Computed values

r²SCAN with HSE06 band edges run on V₂B₃/Cd₂SeTe(001) Schottky contact (remark: this method failed its lab check) finished: Schottky barrier height for electrons = -0.34 eV, Schottky barrier height for holes = 1.44 eV
r²SCAN with HSE06 band edges run on Ti₃Pd₅/AlGaSb₂(001) Schottky contact (remark: this method failed its lab check) finished: Schottky barrier height for electrons = 0.53 eV, Schottky barrier height for holes = 0.32 eV
r²SCAN+rVV10 with HSE06 band edges run on As₂O₅(101) covered by Nb₂Se₃(10-1) (remark: this method failed a lab check: a barrier's change between two metals on one substrate) finished: Schottky barrier height for electrons = 1.86 eV, Schottky barrier height for holes = 1.93 eV
r²SCAN+rVV10 with HSE06 band edges run on Zr(0001)/SrHfO₃(001) finished: Schottky barrier height for electrons = 0.70 eV
DFT-HSE06 run on indium replacing silicon at the interface between ZrSi₂(010) and Si(001), 1.69×10¹⁴ cm⁻² (remark: an idealized interface; the same calculation in r2SCAN failed its lab check) finished: electron Schottky barrier height = 0.43 eV, hole Schottky barrier height = 0.72 eV
r²SCAN+rVV10 with HSE06 band edges run on Ag(001)/CaF₂(110) finished: Schottky barrier height for electrons = 4.30 eV
r²SCAN with HSE06 band edges run on NbRh₃/ZnTe(110) Schottky contact (remark: this method failed its lab check) finished: Schottky barrier height for electrons = 1.40 eV, Schottky barrier height for holes = 0.56 eV
r²SCAN+rVV10 with HSE06 band edges run on Ba₅Sb₄(001) covered by TiSi₂(111) (Fddd) (remark: this method failed a lab check: a barrier's change between two metals on one substrate) finished: Schottky barrier height for electrons = 0.44 eV, Schottky barrier height for holes = 0.28 eV
r²SCAN+rVV10 with HSE06 band edges run on Rh(111)/ZnWO₄(010) finished: Schottky barrier height for electrons = 0.83 eV
r²SCAN+rVV10 with HSE06 band edges run on Pnma PtSi(101) on Pnma LaGaO3(001) (remark: this method failed a lab check: a barrier's change between two metals on one substrate) finished: Schottky barrier height for electrons = 2.42 eV, Schottky barrier height for holes = 3.09 eV
r²SCAN+rVV10 with HSE06 band edges run on Pm-3m YZn(110) on I-43m Li3NbO4(110) (remark: this method failed a lab check: a barrier's change between two metals on one substrate) finished: Schottky barrier height for electrons = 0.63 eV, Schottky barrier height for holes = 4.86 eV
r²SCAN+rVV10 with HSE06 band edges run on XeIF₇(112) covered by V₂AlC(0001) (remark: this method failed a lab check: a barrier's change between two metals on one substrate) finished: Schottky barrier height for electrons = 1.85 eV, Schottky barrier height for holes = 2.85 eV
r²SCAN+rVV10 with HSE06 band edges run on BaMg₂Bi₂(0001) covered by WN(0001) (remark: this method failed a lab check: a barrier's change between two metals on one substrate) finished: Schottky barrier height for electrons = 0.13 eV
r²SCAN with HSE06 band edges run on Li/BP(001) Schottky contact (remark: this method failed a lab check: a barrier's change between two contacts on one III–V crystal; this method failed a lab check: a barrier's change between two nitrides or other such compounds on Si or Ge) finished: Schottky barrier height for electrons = 0.72 eV, Schottky barrier height for holes = 1.23 eV
r²SCAN+rVV10 with HSE06 band edges run on MgAs₄(101) covered by Sn(100) (remark: this method failed a lab check: a barrier's change between two metals on one substrate) finished: Schottky barrier height for electrons = 0.67 eV, Schottky barrier height for holes = 0.73 eV
DFT-r2SCAN run on interstitial F at the NiGe(010)/Ge(001) interface, 1.55×10¹⁴ cm⁻² (remark: another sort of site lies lower; the Fermi level reaches a band edge; a lone dopant may differ; an idealized interface; this method failed its lab check) finished: electron Schottky barrier height = 0.21 eV, hole Schottky barrier height = 0.15 eV